First-principles data

* ordered Mg$_{0.5}$Zn$_{0.5}$S (space group P$\bar{4}$m2): M11-L calculated lowest direct band-gap energy E$_{dir}$ 2.587 eV
* wurtzite-derived Zn$_2$PN$_3$, -1% uniaxial strain parallel to [100]: GGA-PBEsol atomic volume 10.3 Å³ per atom
* K2NaZnF6 (space group I4/m): HSE06 hybrid DFT formation energy from the elements -2.39 eV atom⁻¹
* CSi$_3$ (space group P3m1): HSE06 hybrid DFT calculated E$_{gap}$ 0.00 eV
* NiRu$_2$Mo (space group P$\bar{6}$m2), at a pressure of 3 GPa: WC density of states N(E) averaged over approximately E$_F$ ± 0.2 eV 1.309 states/eV per atom, Fermi-surface average of v$_F$ 3.107 10⁵ m/s
* SbAlO$_3$ (space group Pm$\bar{3}$m): GGA-PBEsol atomic volume 10.3 Å³ per atom
* Nb$_3$CN$_2$ (space group Cm): r2SCAN meta-GGA a-axis lattice constant 7.717 angstrom, lattice parameter b 2.988 angstrom, c-axis lattice parameter 5.910 angstrom, mass density 7.977 g/cm³, average nearest-neighbor distance 2.230 angstrom, conventional unit cell angle β 103.1 °
* PdNiLaAs$_2$ (space group I$\bar{4}$m2), biaxially strained by +1% in the (110) plane: MACE-MPA-0 (machine-learned potential) energy difference ΔE with respect to the unstrained lattice 1.220 meV per atom, mean in-plane stress σ$_∥$ (positive = tensile) 1.049 GPa